crystal; symmetry; case; functional; remark; result
amorphous 2:1:1 indium-gallium-zinc oxide; -; O atom (bonded to 2 In, 1 Ga and 1 Zn at 1.82 to 2.26 Å), quenched, defect-free, sample ID 4; LAK on r²SCAN geometries; "such values missed their lab check; a learned potential made the glass"; ¹⁷O quadrupole coupling C_Q (eQV_zz/h) 4.36 MHz
HZO (HfZrO₄); P2₁; Cu in an interstitial position (Cuᵢ), atomically ordered alloy; r²SCAN with HSE06 band edges; "a lower state may be missing; the carriers may be the host's own; a further charge may be stable"; "highest stable defect charge state 3 e; lowest charge state that is stable -1 e"
a-InGaZnO₄ at a low density of 5.53 g/cm³; -; Zn atom (bonded to 4 O at 1.92 to 2.03 Å), quenched, defect-free, sample ID 8; r²SCAN; "such values missed their lab check; a learned potential made the glass"; "⁶⁷Zn quadrupole coupling C_Q (eQV_zz/h) 9.2 MHz; quadrupole asymmetry parameter η 0.13"
nickel monosilicide (NiSi); Pnma; Co in an interstitial position (Coᵢ); RPBE on r²SCAN geometries; "not checked against measurements; it pushes an atom of Ni off its site"; solution energy of Co relative to bulk Co 0.50 eV
O adatom on clean GaN(101̄0); -; adsorbate surface density 1.01 × 10¹⁸ m⁻²; r²SCAN+rVV10; -; "Bader charge on the adsorbate (net, positive for electron loss) -0.75 e; adsorbate-induced shift of the vacuum level 0.35 eV; absolute value of the Hirshfeld magnetic moment on the adsorbate 0.00 μB"
SiO₂ on pseudomorphic Si₀.₇₅Ge₀.₂₅(001) with the in-plane lattice constant of Si; -; Si dangling bond (backed by two Si and one Ge, a model of the Pb1 centre) near the interface, 1.0 Å into the Si0.75Ge0.25 from interface 1, total charge 0, reaction: Si-H + HF → Si-F + H2; HISS + transition-state theory with a kT/h prefactor; "one path at one site in one model; the reactants have a lower arrangement; not checked against measurements"; "lg(kf/s⁻¹), ZPE-corrected, at 125 °C -8.1; lg(kf/s⁻¹), ZPE-corrected, at 400 °C 0.7"
one Ga atom on free-standing monolayer 1H-MoS2 with a 21.8° tilt boundary of pentagons and heptagons, with Mo-Mo bonds; -; where it lands; r²SCAN+rVV10; -; "net Bader charge of Ga 0.55 e; nearest-neighbour Ga–S distance 2.81 Å; nearest-neighbour Ga–Mo distance 3.12 Å"
gas-phase dissociative ionization e⁻ + Zr(OtBu) → Zr + OtBu⁺ (rearranged) + 2 e⁻; -; -; ωB97M-V//ωB97X-D3(BJ); "not checked against measurements; an atom's spin-orbit lowering may be too small"; minimum energy thermochemically required for the reaction at 0 K 10.71 eV
polar orthorhombic (Pca21) HfO₂ with Fe on 18.8% of the cation sites and compensating vacancies on 4.69% of the O sites; -; all stresses relaxed to zero, one SQS model Hf₂₆Fe₆O₆₁, homogeneous (not domain-wall) switching with polar and spacer layers swapped; r²SCAN; "not checked against measurements; an electronic state is unsure"; "transition-state energy for polarization switching, relative to the initial polar state 25.2 meV per formula unit; energy offset of the reversed-polarization state from the starting state, without dopant migration 12.6 meV per formula unit; Psp (half the switching charge along c) 38.0 μC/cm²"
amorphous SiO₂ with 4.1×10¹⁴ OH/cm²; -; dichlorodimethylsilane adsorbed, cell footprint 1.45 nm², gas pressure set to 10 Pa; transition-state theory on r²SCAN+rVV10; "not checked against measurements; one patch of a glass that a learned potential made; the slab has a lower form"; log10 of the equilibrium fractional coverage by the intact molecule at 250 °C, ignoring reactions -5.5
electron attachment to an isolated ZrCl₃(NH₂) molecule with dissociation into neutral ZrCl₃ and the NH₂⁻ anion; -; -; B2GP-PLYP-D3(BJ)//ωB97X-D3(BJ); not checked against measurements; minimum energy thermochemically required for the reaction at 0 K 3.63 eV
gas-phase reaction [BaI2]2 → 2 BaI2; -; -; a collision-limit estimate on PBE0-D3(BJ); not checked against measurements; "log10 k∞ (s⁻¹), upper bound, 200 °C -3.7; log10 k∞ (s⁻¹), upper bound, 300 °C 0.4; log10 k∞ (s⁻¹), upper bound, 400 °C 3.4"
4H-silicon carbide; P6₃mc; Mn dopant on a Si site (Mn_Si), hexagonal Si site, spin moment 2 μB in charge state +1 and 3 μB in charge state 0; r²SCAN; such values missed their lab check; "energy released on relaxing charge state +1 from the equilibrium geometry of charge state 0 to its own 0.34 eV; SHR in charge state +1, from the geometry of charge state 0 4.7; effective vibrational quantum ħΩ at charge +1 along the generalized coordinate Q between charge states +1 and 0 64 meV; energy released on relaxing charge state 0 from the equilibrium geometry of charge state +1 to its own 0.37 eV; SHR in charge state 0, from the geometry of charge state +1 4.9; effective vibrational quantum ħΩ at charge 0 along the generalized coordinate Q between charge states +1 and 0 66 meV"
H/Si(100)-(2×1) (1 ML, one H per dimer atom); -; "surface Si atom (bonded to 3 Si, and to Sn of the adsorbate; level with the adsorbate-free surface's top heavy atom) beside the adsorbed product of the step Si-H* + Sn(NMe2)4 → Si-Sn(NMe2)3* + HNMe2, adsorbed at a surface density of 0.85 × 10¹⁴ per cm²"; r²SCAN on r²SCAN+rVV10 geometries; the product may have lower forms; "ground-state Bader charge of Si -0.12 e; Bader charge on Si in the core-hole state, including the charge of the hole -1.27 e"
Tl atom dissolved interstitially in amorphous Si₃N₄; -; total charge +1, sample mean over the set of cells; r²SCAN+rVV10 on r²SCAN geometries; "not checked against measurements; a learned potential made the glass; the guest binds to a flaw of the glass in some cells; a lower path may be missing"; migration energy barrier to a distance of 10 Å, referenced to the lowest site 6.26 eV
bixbyite indium(III) oxide; -; In vacancy (V_In), 6-fold O-coordinated In site, mean distance 2.19 Å, total magnetic moment 2 μB for q = +1 and 1 μB for q = 0; HSE06; "the same atoms are lower as another defect; the host also self-traps holes; such energies were too low in their lab check"; Franck-Condon photoionization energy for hole release from charge +1 1.94 eV
In-Ga-O in the amorphous phase (In:Ga at. ratio 2:1); -; "In atom (bonded to 5 O; to 6 O without the defect; 2.17 Å from the defect) at an O vacancy (charge 0; the missing O was bonded to 4 In; nearest metals In at 1.9 Å, In at 2.1 Å, In at 2.2 Å, In at 2.6 Å and In at 3.6 Å)"; r²SCAN; "not checked against measurements; a learned potential made the glass; it may ionize in a larger cell; with the core hole its sign may differ"; "initial-state In 1s core-level binding energy shift relative to the In average in the defect-free film 0.23 eV; initial-state ΔBE(In 1s) vs. the same atom without the defect 0.44 eV"
gaseous InMe(NCO); -; name: (isocyanato)(methyl)indium; binary-encounter-Bethe (BEB) theory on Hartree-Fock orbitals with an ωB97M-V threshold; not checked against measurements; "peak electron-impact total ionization cross section (TICS) 11.0 Å²; electron energy at the ionization cross section maximum 83 eV"
ZrBe₂; P6/mmm; crystal structure from r2SCAN; HSE06 + Boltzmann transport with a constant mean free path; "not checked against measurements; the lattice has imaginary phonons at 295 K in one or more functionals"; "three-axis average of the transverse orbital MR at a field-mean free path product of 100 T nm 0.25 %; three-axis average of the transverse orbital MR at a field-mean free path product of 1000 T nm 12 %; orbital contribution to the longitudinal magnetoresistance at Bλ = 100 T nm, averaged over x, y and z 0.096 %; orbital contribution to the longitudinal magnetoresistance at Bλ = 1000 T nm, averaged over x, y and z 3.8 %"
isolated neutral Te–Te atom pair; -; lowest of the calculated electronic states; scalar-relativistic r²SCAN; -; "excitation energy from the lowest to the next electron configuration found at 0.9 Å 0.36 eV; excitation energy from the lowest to the next electron configuration found at 1 Å 0.95 eV; excitation energy from the lowest to the next electron configuration found at 1.1 Å 0.98 eV; excitation energy from the lowest to the next electron configuration found at 1.2 Å 0.99 eV; excitation energy from the lowest to the next electron configuration found at 1.3 Å 1 eV; excitation energy from the lowest to the next electron configuration found at 1.8 Å 0.99 eV"
pair of W(110) electrodes separated by amorphous Al₂O₃; -; mean line of the regular Al atoms 3 to 5.5 Å from the metal in the amorphous Al2O3 in a stack; LAK ΔSCF on r²SCAN geometries; "one small model of the interface; the stack has a lower, rebuilt form; the oxide's binding energies are probably too high"; BE(Al 2p) from the Fermi level after calibration against a single measured line 75.51 eV
the gas-phase reaction BH2(OtBu) → BH + tBuOH; -; -; ωB97M-V//PBE0-D3(BJ); "not checked against measurements; the saddle lies below the separated products"; "HTS − H_reactants at 298 K, single step 445.6 kJ mol⁻¹; activation Gibbs energy ΔG‡ at 298 K and 1 bar for a single step 441 kJ mol⁻¹; activation Gibbs energy ΔG‡ at 500 K and 1 bar for a single step 438 kJ mol⁻¹; activation Gibbs energy ΔG‡ at 700 K and 1 bar for a single step 435 kJ mol⁻¹"
CH₂CH(O)CHCH(a) → CH₂CH(O)CHC(a) + H(a) on the Ir(111) facet; -; -; rev-vdW-DF2; not checked against measurements; energy change of the surface reaction, each species adsorbed on its own -0.38 eV
Ta₅N₆; P6₃/mcm; Cu dopant on a N site (Cu_N); r²SCAN; -; "Cu Bader charge 0.06 e; atomic magnetic moment of copper 0.0 μB; trace of the relaxation volume tensor 3.1 Å^3; shortest Cu-N interatomic distance 2.16 Å; shortest Cu-Ta interatomic distance 2.58 Å"